Computed values

| compound | space group | system | method | remark | result |
|---|---|---|---|---|---|
| VTa4TiC6 | P-3m1 | - | r2SCAN+D3(BJ)-ATM | - | formation energy per atom -0.79 eV atom⁻¹ |
| YTi3 | Cmcm | - | PBEsol | - | bulk resistivity at room temperature 74.4 uOhm cm |
| Zn5S3SeTe | R3m | - | r2SCANh | - | theoretical band gap 1.31 eV |
| Rh2Ru | Immm | - | r2SCAN+rVV10 | - | density of states within about 0.2 eV of the Fermi energy 0.921 states/eV per atom; average Fermi velocity 4.981 10⁵ m/s |
| BaCrF6 | R-3m | +1% biaxial strain in the (0001) plane, other dimensions held | PBEsol | - | density of states within about 0.2 eV of the Fermi energy 0.920 states/eV per atom; DOS spin polarization near EF 100 %; maximum local spin moment 1.696 μB; ΔE vs. the undeformed cell 1.154 meV atom⁻¹; average in-plane stress (σxx + σyy)/2 (tensile > 0) 1.207 GPa |
| HgZn4S4Se | R3m | - | r2SCAN | - | formation energy per atom -0.79 eV atom⁻¹ |
| Nb2IrCo3 | R-3m | on the lattice of Zr2IrCo3 | r2SCAN | doubtful: the cells may be in different spin or electronic states, so their differences needn't come from the stated change; without LO-TO splitting | highest optical phonon frequency at Γ 324 cm^-1 |
| CaAu | Cmcm | - | r2SCAN | - | lowest Γ-point phonon frequency excluding acoustic modes (imaginary reported as negative) 59.78 cm^-1 |
| CsO4Br | F-43m | - | PBEsol+D3(BJ) | - | theoretical band gap 3.17 eV |
| SrZn2Cl5F | Cm | - | PBEsol | - | average volume per atom 27.5 Å³/atom |
| HfAu2 | I4/mmm | - | PET-OMat-S (machine-learned potential) | - | average volume per atom 18.7 Å³/atom |
| Sr2MnSnO6 | I4/m | -1.2% biaxial strain in the (001) plane | r2SCAN | without LO-TO splitting | highest optical phonon frequency at Γ 798 cm^-1 |